Calculated properties

We ran r2SCAN on orthorhombic Fe₄LaSi (#65) and found that its mean Bader atomic volume of lanthanum is 20.0 Å^3, its mean Bader atomic volume of iron is 13.8 Å^3 and its mean Bader atomic volume of silicon is 18.1 Å^3.
When monoclinic AuBi₂Sb₂ (#12) is calculated with r2SCAN+rVV10, the DOS(E_F) is 0.48 per eV per atom.
We ran r2SCAN on rhombohedral Fe₈GaHf₃ (#160) and found that its mean Bader atomic volume of hafnium is 14.0 Å^3, its mean Bader atomic volume of iron is 13.8 Å^3 and its mean Bader atomic volume of gallium is 15.8 Å^3.
When orthorhombic MoNbTi (#42) is calculated with r2SCAN, the real part of the dielectric function at 633 nm is -4.7 and the imaginary part of the dielectric constant at a wavelength of 633 nm is 23.
We ran r2SCAN on Co2FeGe (P4/mmm) and found that its number of electrons in occupied 3d states per Co atom is 7.9, its E_F-referenced center of mass of the occupied Co 3d partial DOS is -2.63 eV, its number of electrons in occupied 3d states per Fe atom is 6.6, its E_F-referenced center of mass of the occupied Fe 3d partial DOS is -3.68 eV, its number of electrons in occupied 4s states per Ge atom is 1.5 and its E_F-referenced center of mass of the occupied Ge 4s partial DOS is -9.86 eV.
When rhombohedral TlBiS₂ (thallium bismuth sulfide) (#166) is calculated with r2SCAN+rVV10, the average Bader charge of Tl is 0.61 e, the average Bader charge of Bi is 1.35 e and the average Bader charge of S is -0.98 e.
We ran r2SCAN on rhombohedral Ca₂Cu₉Y (#166) and found that its ΔE_f is -0.1 eV/atom.
We ran r2SCAN+U+rVV10 on orthorhombic ordered TiI₂.₅Br₀.₅ (#38) and found that its mean Bader atomic volume of titanium is 11.1 Å^3, its mean Bader atomic volume of iodine is 45.6 Å^3 and its mean Bader atomic volume of bromine is 37.4 Å^3.
When CdGa4Sb4Se (R3m) is calculated with r2SCAN with spin–orbit coupling, the spin-splitting energy ΔE (VB) is 0.00 meV and the CB spin splitting is 0.00 meV.
When orthorhombic Co₆Fe₆Y (#71) is calculated with r2SCAN, the total magnetic moment per atom is 2.0 μB/atom.
We ran r2SCAN on Mn3Al9Si (P63/mmc) and found that its average Bader charge of Mn is -2.20 e, its average Bader charge of Al is 0.89 e and its average Bader charge of Si is -1.37 e.
We ran r2SCAN shifted to the HSE06 gap on orthorhombic CsO₅PuSr₂ (#71) and found that its refractive index n (λ → ∞) is 1.90, its high-frequency dielectric constant is 3.63, its real refractive index (589 nm) is 1.94, its long-wavelength refractive-index anisotropy is 0.102, its optical birefringence at 589 nm is 0.110 and its Abbe number V_d is 30.